Computed values

| crystal | system | method | remark | stable charge state at the a-In₃GaZn₂O₈ VBM [e] | equilibrium defect charge in the n-type limit, EF = EC of amorphous In₃GaZn₂O₈ [e] |
|---|---|---|---|---|---|
| a-Al₂O₃/a-In₃GaZn₂O₈ interface with a nearby oxygen vacancy | 2.6 Å into the amorphous In3GaZn2O8 from interface 1, at a site bonded to 3 In + 1 Zn | TASK | one site in one model; shallow levels aren't counted; the defect moves or rebonds away from this site; a lower structure may be missing | 2 | 0.00 |
| oxygen vacancy with 2 adjacent Hf replaced by 2 La near the interface between amorphous HfO₂ and amorphous In₃GaZn₂O₈ | 0.1 Å into the amorphous HfO2 from interface 1 | HISS | one site in one model; shallow levels aren't counted | 2 | 0.00 |